compound & symmetry & case & experiment & method & remark & result \\
\hline
Hf-Zr-Pb compound Hf2ZrPb & #63 & - & - & DFT (r2SCAN) & - & G 47 GPa; elastic modulus 123 GPa \\
Ru-Ga compound RuGa2 & #70 & - & - & DFT (r2SCAN) & - & net spin moment 0.00 μB per atom \\
KCu6P2 (potassium copper phosphide) & #123 & - & - & DFT (r2SCAN) & - & computed band gap 0.00 eV \\
Ca3Al2P4 (calcium aluminum phosphide) & #15 & - & - & strained cells' stresses (r2SCAN+rVV10) & - & input longitudinal modulus for the AMSET calculation 118 GPa \\
LiCr(PO4)F & #2 & - & - & HSE06, on the structure from r2SCAN+rVV10, of the electrons alone, at long wavelengths & - & n (HSE06) 1.726; optical birefringence from the HSE06 hybrid functional 0.097 \\
Sc2NiGe (scandium nickel germanide) & #11 & - & - & DFT (r2SCAN) & - & K_0 101 GPa \\
Ta-Be-Zn compound Ta2Be3Zn & #194 & - & - & r2SCAN+rVV10 & - & E_form -0.20 eV/atom \\
COS & #160 & - & - & HSE06+D3 & - & average volume per atom 21.6 Å³/atom \\
Zr2GeTe & #160 & - & - & DFT (r2SCAN) & only rough, in a semimetal & plasma frequency anisotropy ω_p,mid/ω_p,max along the principal axes 1 \\
BiScS2 (bismuth scandium sulfide) & #166 & - & - & r2SCAN+rVV10 & - & G 21 GPa; elastic modulus 57 GPa \\
Ba2MgIr4Ge4 (barium magnesium iridium germanide) & #63 & - & - & r2SCAN+rVV10 & - & average volume per atom 20.7 Å³/atom \\
AlB2-type TaB2 & #191 & - & formation enthalpy -209.2 kJ/mol (hexagonal, 298 K) & r2SCAN+rVV10 & - & E_form -0.70 eV/atom \\
MgZrO3 (magnesium zirconium oxide) & #161 & temperature: 300 & - & hybrid DFT (HSE06) & - & lattice thermal cond. κ_latt ∥ c (T = 300 K, HSE06, Boltzmann eq.) 11.13 W/mK \\
Sr-Pd-Hg compound SrPdHg4 & #63 & - & - & DFT (r2SCAN) & - & average volume per atom 24.6 Å³/atom \\
Cd3(PO4)2 & #14 & - & - & r2SCAN+rVV10 & - & G 31 GPa; elastic modulus 82 GPa \\
NdCuOTe & #129 & - & - & r2SCAN+rVV10 & - & average volume per atom 19.5 Å³/atom \\